DFT results

1. SnSe, sheet, +0.75% biaxial strain in its plane: WC conduction band minimum below the vacuum level 3.65 eV
2. WO2, 2D sheet: PBEsol conduction band minimum below the vacuum level 4.96 eV
3. PbSe, 2D sheet: rSCAN conduction band minimum below the vacuum level 3.03 eV
4. MnTiCl6, sheet, +1.2% biaxial strain in its plane: PBE+D2 conduction band minimum below the vacuum level 5.62 eV
5. NiI2, 2D sheet: SCAN (remark: not the ground state) conduction band minimum below the vacuum level 4.38 eV
6. SnGeSb4Se8, 2D sheet: LDA (remark: doubtful) conduction band minimum below the vacuum level 5.63 eV
7. Mo2S3Se, 2D sheet: PBE (remark: doubtful) conduction band minimum below the vacuum level 5.30 eV
8. SnS2, 2D sheet, +1.5% biaxial strain in its plane: rSCAN conduction band minimum below the vacuum level 5.29 eV
9. PtSSe, 2D sheet, +1% biaxial strain in its plane: LDA+SOC (remark: doubtful) conduction band minimum below the vacuum level 5.10 eV
10. Sn2S3Se, 2D sheet: LDA (remark: doubtful) conduction band minimum below the vacuum level 5.39 eV
11. ZnCdF4, 2D sheet, +2.4% uniaxial strain along a shortest lattice vector: PBE+SOC conduction band minimum below the vacuum level 4.66 eV
12. MoSe2, 2D sheet: PBEsol conduction band minimum below the vacuum level 3.79 eV
13. BiSnSbTe4, 2D sheet, +3% biaxial strain in its plane: PBE0@PBE conduction band minimum below the vacuum level 4.45 eV
14. BiScSe2Te, 2D sheet: PBE (remark: doubtful) conduction band minimum below the vacuum level 4.13 eV
15. GeBi2Te4, 2D sheet: LDA (remark: doubtful) conduction band minimum below the vacuum level 5.01 eV
16. SnGeBi4Te8, sheet, +1.2% biaxial strain in its plane: r²SCAN conduction band minimum below the vacuum level 4.41 eV